Calculated properties

VRhSb (F-43m) was studied in r2SCAN, where its volume scaling exponent of the magnetic moment equals 1.56 and its K equals 144 GPa.

Within r2SCAN, YbNi<sub>5</sub> (P6/mmm) is found to have a volume scaling exponent of the magnetic moment of 0.90 and a K of 155 GPa.

Sr<sub>4</sub>NiRu<sub>3</sub>O<sub>12</sub> (Im-3m) was studied in r²SCAN+U, where its volume scaling exponent of the magnetic moment equals 0.51 and its K equals 167 GPa.

Within r2SCAN, CrRhPt<sub>14</sub> (P4/mmm) is found to have a volume scaling exponent of the magnetic moment of 6.15 and a K of 255 GPa.

Within r2SCAN, La<sub>2</sub>Rh<sub>3</sub>IrSb<sub>4</sub> (P-4m2) is found to have a volume scaling exponent of the magnetic moment of 3.42 and a K of 125 GPa.

CeAgPb (P6<sub>3</sub>mc) was studied in r2SCAN, where its volume scaling exponent of the magnetic moment equals -0.05 and its K equals 60.2 GPa.

Within r2SCAN, Pd<sub>5</sub>Zn (Cmmm) is found to have a volume scaling exponent of the magnetic moment of 7.06 and a K of 176 GPa.

Within r2SCAN, CrNiPdPt (I-4m2) is found to have a volume scaling exponent of the magnetic moment of 1.12 and a K of 187 GPa.

Within r2SCAN, Co<sub>3</sub>Ir (Cmmm) is found to have a volume scaling exponent of the magnetic moment of 0.67 and a K of 215 GPa.

MnAuAl (P6<sub>3</sub>/mmc) was studied in r2SCAN, where its volume scaling exponent of the magnetic moment equals 0.44 and its K equals 117 GPa.

Mg<sub>14</sub>NbZn (P-6m2) was studied in r2SCAN, where its volume scaling exponent of the magnetic moment equals 4.98 and its K equals 43.1 GPa.

MnFe<sub>6</sub>Ge<sub>6</sub> (P6/mmm) was studied in r2SCAN, where its volume scaling exponent of the magnetic moment equals 0.94 and its K equals 124 GPa.

Within r²SCAN+U+rVV10, FeC<sub>4</sub>O<sub>4</sub>·2H<sub>2</sub>O (R-3) is found to have a volume scaling exponent of the magnetic moment of -0.06 and a K of 38.4 GPa.

Within r2SCAN, HfTaV<sub>4</sub> (F-43m) is found to have a volume scaling exponent of the magnetic moment of 8.22 and a K of 152 GPa.

Within r2SCAN, Sr<sub>3</sub>PtO<sub>6</sub> (R-3) is found to have a volume scaling exponent of the magnetic moment of 0.01 and a K of 95.6 GPa.

In the lab, Ba2YbCu3O7 (Pmmm) shows a bulk modulus of 155 GPa (powder, oxygen content 7-δ, high-pressure X-ray diffraction). YbBCO (Ba<sub>2</sub>YbCu<sub>3</sub>O<sub>7</sub>) was studied in r2SCAN, where its volume scaling exponent of the magnetic moment equals 0.18 and its K equals 119 GPa.